Simulation summary

When an unsupported 12-cation-layer (001) slab cleaved from ferroelectric o-ZrO$_2$ (Pca21) (c-axis polarization, 1×2 surface periodicity, positive face gaining and negative face losing 1 O²⁻ per 53 Å²) is calculated with r²SCAN+rVV10 (remark: not checked against measurements), the interlayer relaxation between cation layers 4 and 5 relative to the bulk (numbered from the positive polar surface) is -0.3 % and the interlayer relaxation between cation layers 5 and 6 relative to the bulk (numbered from the positive polar surface) is -0.3 %.